Calculated properties

Task: estimate the SOGGA result for MnSnNi10 in C2/m.
Answer: formation enthalpy -0.08 eV/atom

Q: What does r2SCAN give for Ag2In2Se3S in Pm (+2% uniaxial strain along [010])?
A: The a is 5.863 Å, the unit-cell parameter b is 4.391 Å, the c is 8.572 Å, the mass density is 5.375 g/cm^3, the mean NN distance is 2.511 Å and the shortest S–neighbor distance in the first coordination shell is 2.399 Å.

Q: What does optB88-vdW give for AuCa$_2$Pt$_5$Y$_4$ in I4/mmm (remark: doubtful: it includes the strain energy of another functional's geometry)?
A: The energy of mixing ΔE$_{mix}$ (reference states: CaY$_2$Au$_3$ and CaY$_2$Pt$_3$, both in space group P4/mmm) is 7.947 meV per atom.

Task: estimate the r2SCAN result for Ca$_4$OS$_3$ in Pmn2$_1$ (shear strain of +3.6% between the [100] and [010] directions).
Answer: elastic strain energy 0.247 meV per atom and shearing stress (τ) 0.087 GPa

Q: What does PBEsol give for CdIr$_4$Si$_2$Sr$_4$Tl in I4mm (remark: without LO-TO splitting)?
A: The highest phonon wavenumber at q = 0 (without LO–TO splitting) is 382 cm-1.

Task: estimate the r2SCAN result for Ag$_2$GeHgTe$_4$ in I$\bar{4}$2m.
Answer: a 6.376 Å, c 12.71 Å, mass density 6.424 g/cm^3 and mean NN distance 2.695 Å

Q: What does PBEsol give for Mo$_3$Pt$_2$Rh in P4/mmm (keeping the Ta$_3$RhPt$_2$ lattice)?
A: The calculated bandgap energy is 0.00 eV.

Q: What does LDA give for KPZn in P6$_3$/mmc (keeping the RbZnP lattice)?
A: The lowest zone-center optical phonon frequency (negative if imaginary) is 47.65 cm-1.

Task: estimate the PBEsol result for RhPdNi2Ge2 in P4mm.
Answer: stiffness matrix element C33 330.7 GPa, stiffness matrix element C44 64.81 GPa, orientationally averaged unscreened plasma frequency 3.679 eV, ħω_p,ab 3.836 eV, Drude plasma energy ħω_p along the c axis 3.344 eV and direction-averaged ρλ 16.01 10⁻¹⁶ Ω m²

Task: estimate the HSE06 result for Ni3C in R-3c.
Answer: V/N 9.5 Å3/atom

Q: What does r2SCAN give for Pb$_2$S$_3$SeSn$_2$ in Cm?
A: The lowest zone-center optical phonon frequency (negative if imaginary) is 27.91 cm-1.

Task: estimate the r2SCAN result for LiO$_4$ScZn$_2$ in I$\bar{4}$2m (keeping the LiZn$_2$AlO$_4$ lattice).
Answer: mean NN distance 1.899 Å and ⟨d⟩ from the Sc site to its 4 NNs 1.954 Å

Q: What does optB88-vdW give for AuHfSn in F$\bar{4}$3m?
A: The lowest zone-center optical phonon frequency (negative if imaginary) is 116.0 cm-1.

Task: estimate the LDA result for AsInZr$_2$ in Cm.
Answer: density of states N(E) averaged over approximately E$_F$ ± 0.4 eV 0.515 states/eV per atom

Q: What does HSE06 give for Cl$_2$IK in P6$_3$/mmc?
A: The calculated lowest direct band-gap energy E$_{dir}$ is 3.185 eV.

Q: What does PET-OMAD-S (machine-learned potential) give for V4Cu2CN in P-3m1?
A: The G$_{VRH}$ is 82.26 GPa, the E$_{VRH}$ is 214.0 GPa, the stiffness matrix element C11 is 288.2 GPa, the stiffness matrix element C12 is 120.4 GPa, the stiffness matrix element C13 is 125.0 GPa and the stiffness matrix element C33 is 297.0 GPa.

Task: estimate the r2SCAN result for BaCdOSe in P63mc (+1.5% biaxial strain in the (0001) plane).
Answer: lattice strain Δd/d$_0$ of the (0001) planes -1.648 %

Q: What does r2SCAN give for LaS$_3$Sc$_2$ in P$\bar{3}$m1?
A: The formation enthalpy is -2.22 eV/atom.

Q: What does HSE06 give for CdSe$_2$Sn in P6$_3$mc (keeping the SnZnSe$_2$ lattice)?
A: The calculated lowest direct band-gap energy E$_{dir}$ is 1.823 eV.

Q: What does LDA give for C$_2$HfSn$_3$Zr$_4$ in Fmmm?
A: The density of states N(E) averaged over approximately E$_F$ ± 0.2 eV is 0.795 states/eV per atom.

Task: estimate the optB88-vdW result for Hf2Zr2CN3 in P4mm.
Answer: formation enthalpy -1.92 eV/atom

Q: What does PBEsol give for MoTaTiW in F$\bar{4}$3m?
A: The V/N is 15.9 Å3/atom.

Q: What does revTPSS give for CGe$_4$Sn$_3$ in P3m1 ([0001] axis strained by +2%, remaining dimensions unchanged) (remark: doubtful)?
A: The density of states N(E) averaged over approximately E$_F$ ± 0.2 eV is 0.151 states/eV per atom.

Q: What does PBEsol give for AlAuSe$_2$ in R$\bar{3}$m (keeping the AuAlS$_2$ lattice) (remark: without LO-TO splitting)?
A: The highest phonon wavenumber at q = 0 (without LO–TO splitting) is 451 cm-1.

Q: What does SevenNet-0 (machine-learned potential) give for Sc2InAlN4 in Cmmm (remark: without LO-TO splitting)?
A: The highest phonon wavenumber at q = 0 (without LO–TO splitting) is 693 cm-1.

Q: What does MACE-MPA-0 (machine-learned potential) give for H$_2$SeSr$_2$ in P$\bar{3}$m1?
A: The compression modulus is 43 GPa.

Q: What does PBEsol give for F$_2$H$_4$KNa$_5$ in Cm (remark: doubtful)?
A: The m$_h$* (harmonic average over directions) is 2.471 m_e.

Task: estimate the r2SCAN result for LaPt$_4$Zn$_2$ in I4/mmm.
Answer: formation enthalpy -0.72 eV/atom

Task: estimate the r2SCAN result for CrMo$_4$Nb$_3$ in P4/mmm.
Answer: density of states N(E) averaged over approximately E$_F$ ± 0.2 eV 0.526 states/eV per atom

Q: What does TASK give for CsNbO$_3$ in P4mm?
A: The calculated bandgap energy is 2.52 eV.

Task: estimate the r2SCAN result for Cu$_4$NiRu in P4/mmm.
Answer: intrinsic resistivity at 300 K 13.0 micro-ohm cm

Q: What does HSE06 give for Mo$_3$NbW in Cmcm?
A: The transverse elastic wave velocity in the polycrystal is 3.395 km s⁻¹ and the θ$_D$ from the mean sound velocity is 448.4 K.